[r2SCAN+D4] Si4OCl4 [Amm2]: magnetic moment per atom = 0.00 μB per atom
[GGA-PBEsol] ThPa3Co4Sn4 [I-42m]: magnetic moment per atom = 0.00 μB per atom
[r2SCAN+D4] antimony sulfochloride [P21/m]: magnetic moment per atom = 0.00 μB per atom
[r²SCAN] LiAlSi [P-6m2]: magnetic moment per atom = 0.00 μB per atom
[r2SCAN+rVV10] MgSbO(BO3) [Pnma]: magnetic moment per atom = 0.00 μB per atom
[r²SCAN] ZrTi2O [Cmmm]: magnetic moment per atom = 0.00 μB per atom
[r2SCAN+D4] CdBrCl [R3m]: magnetic moment per atom = 0.00 μB per atom
[GGA-PBE] cubic Laves phase titanium diberyllide: magnetic moment per atom = 0.37 μB per atom